Calculated properties

We ran SCAN on RuNiSi2 (space group P4/mmm) and found that its density of states within about 0.2 eV of the Fermi level is 0.283 states/eV per atom and its mean Fermi velocity is 5.345 10⁵ m/s.
When YScInN3 (space group P3m1) is calculated with PBEsol, the shear modulus (Hill average) is 105.1 GPa, the Young's modulus (Hill average) is 265.1 GPa, the elastic constant C11 is 353.7 GPa, the elastic constant C12 is 112.4 GPa and the elastic constant C13 is 97.59 GPa.
When K4H3Br (space group Pm-3m) is calculated with PET-OMAD-S (machine-learned potential), the bulk modulus is 16 GPa.
We ran SevenNet-l3i5 (machine-learned potential) on TaVC2 (space group P-6m2) and found that its elastic constant C44 is 59.62 GPa, its Poisson's ratio (Hill average) is 0.303, its longitudinal speed of sound in a polycrystal is 5.943 km/s, its transverse speed of sound in a polycrystal is 3.160 km/s and its elastic Debye temperature is 479.6 K.
When Heusler AlCu2Zr (space group Fm-3m) is calculated with EAM (force field), the volume is 15.2 Å³/atom.
We ran r2SCAN on Cu2MoTi (space group P4mm) and found that its density of states within about 0.2 eV of the Fermi level is 0.984 states/eV per atom, its mean Fermi velocity is 2.194 10⁵ m/s, its Drude plasma energy (mean over directions) is 3.430 eV, its Drude plasma energy (in the basal plane) is 3.576 eV, its Drude plasma energy (along c) is 3.118 eV and its resistivity times mean free path, ρλ (mean over directions) is 11.96 10⁻¹⁶ Ω m².
When AlB2-type TiB2 (space group P6/mmm) is calculated with PBEsol, the bulk modulus is 265 GPa. In experiments on it, the bulk modulus is 251 GPa (298 K, adiabatic).
We ran WC on GaBiN2 (space group P-4m2) (remark: doubtful: it includes the strain energy of another functional's geometry) and found that its energy of formation is 0.37 eV/atom.